Task: estimate the GGA-PBEsol result for a (112̄0)-oriented InAlNSb surface (P3m1) (3.9 Å film).
Answer: CBM depth below vacuum 3.64 eV

Q: What does GGA-PBE give for the (110) surface of zinc-blende GaN (F-43m) (4.9 Å film)?
A: The CBM depth below vacuum is 4.23 eV.
In the lab, GaN (P63mc) shows an electron affinity of 4.06 eV (approximate).

Task: estimate the GGA-PBEsol result for the (101̄1) surface of lithium bismuthide (Li₃Bi) (P6₃/mmc) (11.2 Å film).
Answer: CBM depth below vacuum 2.70 eV

Task: estimate the LDA result for a (1 0 0)-oriented ordered Ga₀.₅Al₀.₅As surface (Pmn2₁) (8.1 Å film).
Answer: CBM depth below vacuum 3.94 eV

Q: What does r2SCAN+rVV10 give for a sheet of Bi₂Te₂S (R3̄m) (3 layers)?
A: The CBM depth below vacuum is 4.57 eV.

Task: estimate the PBEsol+D3 result for a sheet of gallium(II) sulfide (GaS) (P6₃mc) (1 layer).
Answer: CBM depth below vacuum 3.70 eV

Task: estimate the PBE+D3 result for a (0001)-oriented Ag₃AuS₂ surface (R32) (11.0 Å film).
Answer: CBM depth below vacuum 4.84 eV

Q: What does LDA give for a sheet of BiSbSeTe2 (R3m) (1 layer) (remark: doubtful)?
A: The CBM depth below vacuum is 4.63 eV.

Q: What does GGA-PBEsol give for the (11-20) surface of AgInTe2 (R3m) (4.6 Å film)?
A: The CBM depth below vacuum is 3.88 eV.

Q: What does PBE+D3(BJ) give for a sheet of AgInI₄ (P2/m) (3 layers)?
A: The CBM depth below vacuum is 4.99 eV.

Task: estimate the LDA result for the (0 0 1) surface of lithium gallium oxide (LiGaO₂) (P4₁2₁2) (4.8 Å film).
Answer: CBM depth below vacuum 3.81 eV

Task: estimate the LDA result for the (11-20) surface of SnGe2SeTe2 (P3m1) (8.5 Å film).
Answer: CBM depth below vacuum 4.26 eV

Q: What does PBE+D3 give for a (1 0 0)-oriented rutile-type magnesium hydride surface (13.5 Å film)?
A: The CBM depth below vacuum is 2.72 eV.

Q: What does RPBE give for a sheet of Al₂Ga₄Se₃S₃ (remark: doubtful)?
A: The CBM depth below vacuum is 3.58 eV.

Task: estimate the r2SCAN+D3(BJ)-ATM result for a sheet of Hf₄PtS₈Se₂ (Cm) (1 layer).
Answer: CBM depth below vacuum 5.04 eV

Task: estimate the revPBE result for a (1 0 0)-oriented Mn₂HgS₃ surface (Imm2) (6.1 Å film).
Answer: CBM depth below vacuum 4.25 eV